First-principles data

With r²SCAN, we obtain for a Ga atom (with a share of the trapped electrons; neighbours O at 1.88, 1.89 and 1.92 Å; nearest metal Ga at 2.60 Å; 1.68 Å from the defect) at an O vacancy holding one H (charge -1; as H on metal; the missing O was bonded to 1 In, 1 Ga and 2 Zn; nearest metals Ga at 1.2 Å, Ga at 1.7 Å, Ga at 2.8 Å, Zn at 3.0 Å and In at 3.3 Å) in amorphous InGaZnO4 quenched at 3 K/ps (remark: not checked against measurements; a learned potential made the glass; it may ionize in a larger cell; metals trap two of the electrons, and in HSE06 such forms are almost never as stable as charge +1; without the cell's charged background, about 0.2 eV higher per unit of positive charge; with the core hole its sign may differ) a Ga 1s binding energy shift without final-state effects, relative to the Ga average in the defect-free film of -0.37 eV and an initial-state Ga 1s core-level binding energy shift relative to the same atom in the defect-free structure of -0.21 eV.
With r²SCAN, we obtain for a Ga atom (bonded to 4 O and 1 H; to 5 O without the defect; 1.85 Å from the defect) at an O vacancy holding one H (charge +1; as H on metal; the missing O was bonded to 3 Ga; nearest metals Ga at 1.8 Å, Ga at 1.8 Å, Ga at 2.6 Å, Ga at 3.1 Å and Ga at 3.4 Å) in amorphous Ga2O3 (remark: not checked against measurements; a learned potential made the glass; without the cell's charged background, about 0.2 eV higher per unit of positive charge; with the core hole its sign may differ) a Ga 1s binding energy shift without final-state effects, relative to the Ga average in the defect-free film of 0.69 eV and an initial-state Ga 1s core-level binding energy shift relative to the same atom in the defect-free structure of 0.72 eV.
Calculations on a Ga atom (neighbours O at 1.82, 1.82 and 1.83 Å; H at 1.69 Å; nearest metal Zn at 2.97 Å; 1.69 Å from the defect) at an O vacancy holding one H (charge +1; as H on metal; the missing O was bonded to 2 In, 1 Ga and 1 Zn; nearest metals Ga at 1.7 Å, In at 2.1 Å, In at 2.6 Å, Zn at 2.6 Å and Ga at 3.7 Å) in amorphous In-Ga-Zn oxide (In:Ga:Zn = 1:3:2) with r²SCAN (remark: not checked against measurements; a learned potential made the glass; without the cell's charged background, about 0.2 eV higher per unit of positive charge; with the core hole its sign may differ) yield a Ga 1s binding energy shift without final-state effects, relative to the Ga average in the defect-free film of 0.18 eV and an initial-state Ga 1s core-level binding energy shift relative to the same atom in the defect-free structure of 0.58 eV.
With r²SCAN, we obtain for a Ga atom (bonded to 4 O; to 5 O without the defect; 3.48 Å from the defect) at an O vacancy (charge +2; the missing O was bonded to 3 Ga; nearest metals Ga at 2.4 Å, Ga at 2.5 Å, Ga at 2.6 Å, Ga at 2.8 Å and Zn at 3.0 Å) in amorphous Ga-Zn-O with Ga:Zn = 2:1 (remark: not checked against measurements; a learned potential made the glass; includes a lasting rearrangement of the glass; without the cell's charged background, about 0.2 eV higher per unit of positive charge; with the core hole its sign may differ) a Ga 1s binding energy shift without final-state effects, relative to the Ga average in the defect-free film of -0.17 eV and an initial-state Ga 1s core-level binding energy shift relative to the same atom in the defect-free structure of 0.00 eV.
With r²SCAN, we obtain for a Ga atom (bonded to 4 O; 2.84 Å from the defect) at interstitial H (charge -1; as a hydroxyl; nearest metals Zn at 2.3 Å, Zn at 2.4 Å, In at 2.5 Å, Ga at 2.6 Å and Ga at 2.8 Å) in amorphous 1:1:2 indium-gallium-zinc oxide (remark: not checked against measurements; a learned potential made the glass; it may ionize in a larger cell; metals trap two of the electrons, and in HSE06 such forms are almost never as stable as charge +1; without the cell's charged background, about 0.2 eV higher per unit of positive charge; with the core hole its sign may differ) a Ga 1s binding energy shift without final-state effects, relative to the Ga average in the defect-free film of -0.18 eV and an initial-state Ga 1s core-level binding energy shift relative to the same atom in the defect-free structure of -0.30 eV.
Calculations on a Ga atom (neighbours O at 1.84, 1.89, 1.95 and 1.97 Å; H at 1.64 Å; nearest metal Ga at 2.94 Å; 1.64 Å from the defect) at interstitial H (charge -1; as H on metal; nearest metals Ga at 1.6 Å, In at 1.8 Å, Ga at 3.3 Å, In at 3.3 Å and In at 3.5 Å) in amorphous In-Ga-O with In:Ga = 1:1 with r²SCAN (remark: not checked against measurements; a learned potential made the glass; usually not the lowest form at this charge; includes a lasting rearrangement of the glass; without the cell's charged background, about 0.2 eV higher per unit of positive charge; with the core hole its sign may differ) yield a Ga 1s binding energy shift without final-state effects, relative to the Ga average in the defect-free film of -0.01 eV and an initial-state Ga 1s core-level binding energy shift relative to the same atom in the defect-free structure of -0.23 eV.
With r²SCAN, we obtain for a Ga atom (bonded to 4 O; 3.17 Å from the defect) at interstitial H (charge -1; as H on metal; nearest metals Ga at 1.8 Å, In at 2.0 Å, Zn at 2.5 Å, In at 3.1 Å and Ga at 3.2 Å) in amorphous 2:1:1 indium-gallium-zinc oxide (remark: not checked against measurements; a learned potential made the glass; usually not the lowest form at this charge; without the cell's charged background, about 0.2 eV higher per unit of positive charge; with the core hole its sign may differ) a Ga 1s binding energy shift without final-state effects, relative to the Ga average in the defect-free film of -0.08 eV and an initial-state Ga 1s core-level binding energy shift relative to the same atom in the defect-free structure of -0.04 eV.
Calculations on a Ga atom (neighbours O at 1.86, 1.91, 1.96, 1.99 and 2.02 Å; nearest metal Ga at 2.94 Å) in amorphous 2:1:3 indium-gallium-zinc oxide (defect-free quenched configuration #1) with r²SCAN (remark: not checked against measurements; a learned potential made the glass) yield a Ga 1s binding energy shift without final-state effects, relative to the Ga average in the defect-free film of 0.04 eV.